DFT results

r²SCAN run on a Si dangling bond (backed by three C) with Sb in place of the Si near the interface of nitrided SiO2 on the polar faces of 4H-SiC, 0.7 Å into the 4H-SiC from interface 1, the Si face, (0001), of 4H-SiC against nitrided SiO2 (remark: one site in one model; not checked against measurements) finished: passivation reaction energy (negative if exothermic) exchanging atoms with rhombohedral Sb and Si (Fermi level at mid-gap of 4H-SiC) = 0.48 eV